DFT results

amorphous HfO2 with 6.7 OH per nm², reaction [C4H7O2]* + HfCl4 → Cl* + [C4H7O2]HfCl3* at a full inhibitor layer of butanoic acid (bound by nPrCOOH + OH* → C4H7O2* + H2O; 5.0 per nm²), 1.19 nm² cell by r2SCAN+rVV10 (remark: an unconfirmed saddle; one patch of a glass that a learned potential made) => shorter reacting Hf-O distance at the transition state 2.66 angstrom, longer reacting Hf-O distance at the transition state 3.19 angstrom, shorter reacting Cl-Hf distance at the transition state 2.30 angstrom, longer reacting Cl-Hf distance at the transition state 4.42 angstrom
bare Ru(0001) slab, reaction Ru(tmm)(CO)3 → C7H5O3Ru* + H* (by C-H scission; Ru(tmm)(CO)3 = tricarbonyl(trimethylenemethane)ruthenium) at a full inhibitor layer of pinacolborane (bound by HBpin → BC6H12O2* + ½ H2; 2.5 per nm²), 1.57 nm² supercell by r2SCAN+rVV10 (remark: not checked against measurements; the inhibitors move aside, over an unknown barrier) => ΔE, separated reactants → adsorbed products 0.19 eV
bare W(110), MoO2Br2 adsorbed, 1.13 nm² cell by rev-vdW-DF2//r2SCAN+rVV10 (remark: this method missed its lab check on desorption; a lower, reacted state exists) => energy of molecular adsorption, with negative values meaning bound -5.02 eV
amorphous SiO2 surface bearing 4.1 OH groups per nm², HfCl4 adsorbed on a full inhibitor layer of phenylphosphonic acid (bound by PhPO3H2 + OH* → PC6H6O3* + H2O; 3.4 per nm²), 1.45 nm² supercell by optB88-vdW//r2SCAN+rVV10 (remark: not checked against measurements; includes a rearrangement of the surface; one patch of a glass that a learned potential made; the slab has a lower form) => energy of molecular adsorption, with negative values meaning bound -1.50 eV
bare TiN(100) slab, reaction Ru(EtCp)2 → C14H17Ru* + H* (by C-H scission, on the surface's metal atoms; Ru(EtCp)2 = bis(ethylcyclopentadienyl)ruthenium) at a full inhibitor layer of methanesulfonic acid (bound by MeSO3H → CH3SO3* + ½ H2; 5.6 per nm²), 1.78 nm² supercell by optB88-vdW//r2SCAN+rVV10 (remark: not checked against measurements; a surface atom is drawn up, over an unknown barrier; from a constrained structure, not a true saddle; its electronic state is in doubt) => ΔE_TS (vs. separated reactants) 5.91 eV, E_a from the adsorbed state 6.77 eV, ΔE_TS, inhibited minus uninhibited surface, each at its best site 5.70 eV
bare Cu(111) slab, bis(cyclopentadienyl)nickel adsorbed on a full inhibitor layer of aniline (bound by aniline → C6H6N* + ½ H2; 5.4 per nm²), less one molecule per cell,, 1.48 nm² supercell by r2SCAN+rVV10 (remark: not checked against measurements) => energy of molecular adsorption, with negative values meaning bound -0.56 eV